We ran DFT-r2SCAN on cobalt monogermanide [P3̄m1, No. 164] and found that its DOS within ~0.2 eV of E_F is 0.680 states/eV per atom, its spin polarization near the Fermi level is -46.35 % and its largest on-site spin moment is 2.071 μB.

We ran r2SCAN+rVV10 on Ge8SiC [Imm2] and found that its DOS within ~0.2 eV of E_F is 0.053 states/eV per atom.

When AlIn₂NAs₂ [Imm2, No. 44] (under +2.4% shear between [001] and [010]) is calculated with SCAN, the DOS within ~0.2 eV of E_F is 0.052 states/eV per atom.

When NiTi₂HfSi₄ [Pm, No. 6] (biaxially strained by -3% in the (010) plane) is calculated with DFT (LDA), the DOS within ~0.2 eV of E_F is 0.512 states/eV per atom.

We ran PW91 on Ag2Ni3Sn2 [C2/m] (-1.2% biaxial strain in the (001) plane) and found that its DOS within ~0.2 eV of E_F is 0.597 states/eV per atom.

When Au₃Pd₃Ge₂ [R3̄m, No. 166] (at 4 GPa) is calculated with DFT-r2SCAN, the DOS within ~0.2 eV of E_F is 0.369 states/eV per atom.

We ran DFT-PBE on dhcp aluminium and found that its DOS within ~0.2 eV of E_F is 0.406 states/eV per atom.

When VTiC₂ [R3̄m, No. 166] (under +1.12% shear between [11̄00] and [0001]) is calculated with DFT-PBE, the DOS within ~0.2 eV of E_F is 0.425 states/eV per atom, the mean carrier speed at the Fermi energy is 4.017 10⁵ m/s, the energy relative to the unstrained structure is 0.784 meV atom⁻¹ and the shear stress is 2.387 GPa.

When Pb₂Si₃C₃Sn₂ [P3m1, No. 156] is calculated with optB88-vdW, the DOS within ~0.2 eV of E_F is 0.359 states/eV per atom.

We ran DFT-r2SCAN on Hf2Cr3CN4 [R-3m] and found that its DOS within ~0.2 eV of E_F is 0.187 states/eV per atom, its spin polarization near the Fermi level is 12.80 % and its largest on-site spin moment is 2.888 μB.

When FeCoBaAs₂ [I4̄m2, No. 119] (biaxially strained by +1% in the (001) plane) is calculated with DFT-PBEsol, the DOS within ~0.2 eV of E_F is 0.574 states/eV per atom, the energy relative to the unstrained structure is 1.683 meV atom⁻¹ and the direction-averaged in-plane stress σ_ip (positive for tension) is 1.516 GPa.

We ran optB88-vdW on SnCd₃Pt₂ [R3m, No. 160] and found that its DOS within ~0.2 eV of E_F is 0.470 states/eV per atom.

We ran DFT-r2SCAN on NiAg [R-3m] (remark: doubtful) and found that its DOS within ~0.2 eV of E_F is 0.874 states/eV per atom and its spin polarization near the Fermi level is -63.32 %.

When PdPtFeMn [Cmmm, No. 65] (fixed MnFePtNi cell) is calculated with DFT-PBEsol, the DOS within ~0.2 eV of E_F is 1.421 states/eV per atom, the spin polarization near the Fermi level is 10.13 % and the largest on-site spin moment is 2.764 μB.

When L12 Pt3Mn [Pm-3m] is calculated with DFT-r2SCAN, the DOS within ~0.2 eV of E_F is 0.693 states/eV per atom, the spin polarization near the Fermi level is 21.09 % and the largest on-site spin moment is 4.065 μB. Measurements on it find an ordered moment of 3.6 μB (Cu3Au type, for Mn, 77 K, atomically ordered).

When RuZrPb₂O₆ [Pmm2, No. 25] is calculated with DFT-PBE, the DOS within ~0.2 eV of E_F is 0.315 states/eV per atom, the spin polarization near the Fermi level is -47.49 % and the largest on-site spin moment is 1.287 μB.

We ran SCAN on NaSb [P4/mmm] (on the lattice of NaBi) and found that its DOS within ~0.2 eV of E_F is 0.364 states/eV per atom and its mean carrier speed at the Fermi energy is 10.56 10⁵ m/s.

We ran DFT-PBE on Bi₄MnRuBa₂ [I4̄m2, No. 119] (remark: doubtful) and found that its DOS within ~0.2 eV of E_F is 1.123 states/eV per atom.

When Mo₃Nb [Cmmm, No. 65] is calculated with DFT-PBE, the DOS within ~0.2 eV of E_F is 0.505 states/eV per atom and the mean carrier speed at the Fermi energy is 7.024 10⁵ m/s.

When SnAu₃Pd [P3m1, No. 156] (biaxially strained by -2.25% in the (0001) plane) is calculated with DFT-PBE, the DOS within ~0.2 eV of E_F is 0.444 states/eV per atom, the energy relative to the unstrained structure is 8.208 meV atom⁻¹ and the direction-averaged in-plane stress σ_ip (positive for tension) is -2.835 GPa.

We ran DFT-r2SCAN on Ni₆WTa [P6̄m2, No. 187] (biaxially strained by -2.4% in the (0001) plane) and found that its DOS within ~0.2 eV of E_F is 0.428 states/eV per atom and its direction-averaged in-plane stress σ_ip (positive for tension) is -14.26 GPa.

When HfVH3 [Cmcm] is calculated with optB88-vdW, the DOS within ~0.2 eV of E_F is 0.546 states/eV per atom, the spin polarization near the Fermi level is 24.81 % and the largest on-site spin moment is 0.514 μB.

We ran DFT-PBEsol on NbRuS₄ [P6̄m2, No. 187] and found that its DOS within ~0.2 eV of E_F is 0.775 states/eV per atom.

When AgHP₂O₆ [R32, No. 155] is calculated with PBEsol+D3(BJ) (remark: doubtful), the DOS within ~0.2 eV of E_F is 0.108 states/eV per atom.